{"formula": "cobalt nickel arsenide (CoNiAs)", "sg": "P-62m", "case": "(10-10)-oriented surface, film thickness 5.2 Å", "xc": "HSE06", "vacuum work function [eV]": 4.7}
{"formula": "intermetallic HfCoAl2", "sg": "Cmcm", "case": "(001)-oriented surface, film thickness 16.5 Å", "xc": "HSE06", "vacuum work function [eV]": 4.0}
{"formula": "hafnium gallium carbide (Hf2GaC)", "sg": "P6_3/mmc", "case": "(11-20)-oriented surface, film thickness 4.9 Å", "xc": "HSE06", "vacuum work function [eV]": 3.5}
{"formula": "Ti2NiAl3", "case": "(10-10) film, about 9 Å thick (on the ordered crystal's own axes)", "xc": "r2SCAN", "remark": "doubtful", "vacuum work function [eV]": 4.1}